Q: What does DFT (r2SCAN) give for Sc8Ti9TaB36 [R-3m]?
A: The ΔEf is -1.02 eV atom⁻¹.

Task: estimate the the study of a defect (r²SCAN, against HSE06's band edges) result for a Be_Al center in tetragonal ordered In0.5Al0.5P [#115].
Answer: E_form (mid-gap Fermi level, growth conditions favoring the defect) 0.23 eV

Task: estimate the DFT (r2SCAN) result for trigonal Ba3CdNb2O9 [#164].
Answer: G-modulus 71 GPa and Young's modulus (Y) 182 GPa

Q: What does DFT (r2SCAN) give for orthorhombic GdNi2Ga [#51]?
A: The atomic volume is 16.3 Å^3/atom.

Q: What does RPBE give for the tetragonal La6Fe9Al5 (001) surface [#140] (remark: on (001))?
A: The dissociative adsorption barrier of gas-phase N2 (RPBE) is 0.00 eV.

Q: What does DFT (r2SCAN) give for tetragonal ZnSb2O6 [#136]?
A: The net magnetization is 0.00 Bohr magnetons per atom.

Task: estimate the r²SCAN+U result for olivine-type CaMgGeO4.
Answer: net magnetization 0.00 Bohr magnetons per atom

Q: What does DFT (r2SCAN) give for orthorhombic ordered W0.5Mo0.5C [#25]?
A: The calculated Eg is 0.00 eV.
Measurements on W0.5Mo0.5C (hexagonal, P-6m2) find a band gap of 0 eV (a metal, no gap).